With PBE, we obtain for Rb₄Cl₃F (Pm3̄m, no. 221) (remark: doubtful: the cell and its end members may not have kept one structure) a ΔE_mix vs. Fm3̄m RbCl and Fm3̄m RbF of 54.07 meV/atom.